First-principles data

formula; symmetry; functional; average volume per atom [A^3/atom]
Zr2PbBaO6; Pmm2; DFT (PBEsol); 15
SiGe; R-3m; GFN1-xTB (tight binding); 23